{"formula": "Fe2Mo", "sg": "P6_3/mmc", "xc": "PBEsol", "remark": "doubtful", "length of lattice vector a [Å]": 4.612, "c-axis lattice parameter [Å]": 7.634, "density ρ [g/cm³]": 9.807, "⟨d_NN⟩ [Å]": 2.413, "shortest Fe–X distance (X in the first shell) [Å]": 2.251, "maximum first-shell bond length around iron [Å]": 2.361, "experiment": "a = 4.745, c = 7.734 Å (MgZn2 type, X-ray diffraction)"}
{"formula": "Ta2O5", "sg": "Pmm2", "xc": "PBEsol", "computed VBM–CBM gap [eV]": 1.97, "experiment": "Ta2O5 (phase not stated): band gap 3.9 eV"}